Calculated properties

Task: estimate the HSE12s result for Cd5STe4(100) (I-4m2) (4.5 Å thin film).
Answer: IP 5.86 eV

Q: What does HSE06 give for a (10-10)-oriented surface of Cd5ZnTe6 (cadmium zinc telluride) (P31m) (6.8 Å thin film)?
A: The IP is 5.90 eV.

Q: What does HSE06 give for ZnGeN2(11-20) (R3m) (4.8 Å thin film)?
A: The IP is 6.33 eV.

Task: estimate the HSE12s result for the (100) surface of K2NaNbO4 (I-4) (5.7 Å film).
Answer: IP 5.93 eV

Task: estimate the r²SCAN result for a (010)-oriented surface of Pb2SnSe3 (lead tin selenide) (Cmmm) (9.1 Å thin film).
Answer: IP 4.19 eV

Q: What does HSE06 give for Cd4S3Te(010) (Cm) (10.6 Å thin film)?
A: The IP is 6.26 eV.

Q: What does PBEsol give for a (100)-oriented surface of CsKS (cesium potassium sulfide) (P4/nmm) (7.6 Å thin film)?
A: The IP is 2.86 eV.

Q: What does HSE06 give for a (11-20)-oriented surface of BaVF6 (barium vanadium fluoride) (R-3m) (11.1 Å thin film)?
A: The IP is 8.09 eV.

Q: What does r²SCAN give for SrLaAuSTe2(010) (Cmcm) (7.2 Å thin film)?
A: The IP is 4.22 eV.

Q: What does optPBE-vdW give for a nanosheet of Hf3Zr2S8Te2 (Cm) (1 layer thick)?
A: The IP is 5.29 eV.

Task: estimate the HSE06 result for Ba3In2O4S2(101) (I4/mmm) (4.2 Å thin film).
Answer: IP 5.48 eV

Q: What does vdW-DF-cx give for MoSi2O6(001) (C2/c) (9.7 Å thin film)?
A: The IP is 6.97 eV.

Task: estimate the LDA result for β-B2O3(010) (Cmc21) (9.2 Å thin film).
Answer: IP 8.20 eV

Task: estimate the MS2 result for a (100) surface slab of GeTe (roughly 12 angstroms thick).
Answer: IP 4.25 eV

Task: estimate the r²SCAN result for a Cl substitutional on Br (next to 3 Na and 3 Sn) in a sheet of NaSnBr3 (sodium tin bromide) (1 in every 12 substituted).
Answer: IP 6.55 eV

Q: What does HSE06 give for the (100) surface of MgSeO4 (I-4) (8.1 Å film)?
A: The IP is 10.07 eV.

Task: estimate the HSE06 result for Rb2MgHF3(100) (Immm) (8.1 Å thin film).
Answer: IP 5.09 eV

Q: What does HSE12 give for a nanosheet of PtSSe (C2/m) (3 monolayers)?
A: The IP is 5.88 eV.

Q: What does r²SCAN give for a (010)-oriented surface of BaMgO2 (barium magnesium oxide) (Pnma) (8.7 Å thin film)?
A: The IP is 3.80 eV.

Task: estimate the PBEsol result for a (110)-oriented surface of MnGa2O4 (manganese gallium oxide) (C2/m) (5.7 Å thin film) (remark: not the ground state).
Answer: IP 4.24 eV

Q: What does HSE06 give for In4AlAsSb4(100) (Imm2) (9.0 Å thin film)?
A: The IP is 4.99 eV.

Q: What does r²SCAN give for a neutral Se vacancy in a sheet of PdSeO3 (40-atom supercell) (remark: doubtful)?
A: The IP is 5.55 eV.

Q: What does PBEsol give for a (11-20)-oriented surface of YAuSi (yttrium gold silicide) (P63mc) (4.3 Å thin film)?
A: The IP is 4.17 eV.

Task: estimate the HSE12s result for a (001)-oriented surface of TlMnCl3 (thallium manganese chloride) (Pnma) (14.4 Å thin film).
Answer: IP 7.11 eV

Q: What does MS0 give for a (11-20)-oriented surface of NaLi2LaP2 (sodium lithium lanthanum phosphide) (P-3m1) (6.4 Å thin film)?
A: The IP is 3.83 eV.

Q: What does PBEsol give for the (100) surface of Sr2HfS4 (Pbam) (18.2 Å film)?
A: The IP is 5.05 eV.

Q: What does r²SCAN give for the (100) surface of Rb4KF5 (I4/m) (8.8 Å film)?
A: The IP is 5.84 eV.

Q: What does r2SCAN+SOC give for a (100)-oriented surface of Gd2CuO4 (gadolinium copper oxide) (I4/mmm) (3.9 Å thin film)?
A: The IP is 5.27 eV.

Task: estimate the HSE06 result for GeTe2(110) (I-42d) (8.3 Å thin film).
Answer: IP 4.54 eV

Q: What does r²SCAN give for the (100) surface of In2AlPAs2 (I-4m2) (6.2 Å film)?
A: The IP is 5.32 eV.

Q: What does r2SCAN+D3(BJ) give for a nanosheet of WSSe (Pnnm) (2 monolayers)?
A: The IP is 5.26 eV.

Q: What does HSE06 give for a nanosheet of TeSe2?
A: The IP is 5.69 eV.